HSE06-D3(BJ) on r2SCAN+rVV10 geometries gives a bilayer of SnSSe (Se-Sn-S from the bottom) on SnS₂ in AbC AcB stacking (stacking order: bottom → top, anions: uppercase, in-plane lattices: strained to match) (remark: not checked against measurements) an electrostatic potential step (vacuum above minus below) of -278.2 mV. optB86b-vdW predicts that a HfSe₂-supported HfSSe layer (S-Hf-Se bottom to top) in AbC CbA registry (stacking order: bottom → top, anions: uppercase, in-plane lattices: strained to match) (remark: not checked against measurements) has an electrostatic potential step (vacuum above minus below) of -45.0 mV. optB86b-vdW gives BP on WSSe in AbA Ba stacking, WSSe ordered Se-W-S from the bottom (stacking order: bottom → top, anions: uppercase, in-plane lattices: strained to match) (remark: not checked against measurements) an electrostatic potential step (vacuum above minus below) of -653.7 mV, an interlayer shear mode of rigid layers of 12.0 cm-1 and an interlayer breathing mode of rigid layers of 52.5 cm-1. optB86b-vdW predicts that a bilayer of PtSSe (S-Pt-Se from the bottom) on SnS₂ in AbC CaB stacking (stacking order: bottom → top, anions: uppercase, in-plane lattices: strained to match) (remark: not checked against measurements) has an electrostatic potential step (vacuum above minus below) of 649.5 mV. HSE06-D3(BJ) on r2SCAN+rVV10 geometries gives a bilayer of WSiGeN4 (N-Si-N-W-N-Ge-N from the bottom) on WSi2N4 in AbBcBbA AbBcBbA stacking (sites lettered from the bottom, anions in capitals, strained to a common lattice) (remark: not checked against measurements) an electrostatic potential step (vacuum above minus below) of -560.1 mV. r2SCAN+rVV10 predicts that a parallel bilayer of GaSe-type InS in AbbA BccB stacking (stacking notation starts at the bottom, capitals mark anions) (remark: not checked against measurements) has an electrostatic potential step (vacuum above minus below) of 17.1 mV, a mean electrostatic potential at the upper layer's atoms minus the lower's of 16.4 mV and an electron transfer from the lower layer to the upper of -0.01 ×10¹² cm⁻². rev-vdW-DF2 predicts that a bilayer of PtSSe (S-Pt-Se from the bottom) on PtSe2 in AbC CbA stacking (sites lettered from the bottom, anions in capitals, strained to a common lattice) (remark: not checked against measurements) has an electrostatic potential step (vacuum above minus below) of 574.5 mV. HSE06-D3(BJ) on r2SCAN+rVV10 geometries gives a bilayer of GaSe-type GaInSe2 (Se-In-Ga-Se from the bottom) on ZrSe2 in AbC CaaC stacking (stacking order: bottom → top, anions: uppercase, in-plane lattices: strained to match) (remark: not checked against measurements) an electrostatic potential step (vacuum above minus below) of 345.6 mV. optB86b-vdW gives a bilayer of GaSe-type Ga2SSe (S-Ga-Ga-Se from the bottom) on GaS in AbbA AccA stacking (stacking order: bottom → top, anions: uppercase, in-plane lattices: strained to match) (remark: not checked against measurements) an electrostatic potential step (vacuum above minus below) of 250.6 mV. rev-vdW-DF2 predicts that an antiparallel bilayer of GaSe-type InS on ZrSe2 midway between AbC AccA and AbC BaaB stacking (stacking order: bottom → top, anions: uppercase, in-plane lattices: strained to match) (remark: not checked against measurements) has an electrostatic potential step (vacuum above minus below) of -25.9 mV. rev-vdW-DF2 gives a bilayer of ZrSSe (Se-Zr-S from the bottom) on SnS₂ in AbC BaC stacking (stacking order: bottom → top, anions: uppercase, in-plane lattices: strained to match) (remark: not checked against measurements) an electrostatic potential step (vacuum above minus below) of -16.7 mV, an interlayer shear mode of rigid layers of 19.0 cm-1 and an interlayer breathing mode of rigid layers of 34.8 cm-1.